Computed values

Compound; Space group; Functional; Bulk modulus B_0 [GPa]
Pb1 S4 Sr3; Pm-3m, No. 221; PET-OMAD-S (machine-learned potential); 52
Cd2 Hg1 Mg1 Te4; Pm, No. 6; BEEF-vdW; 32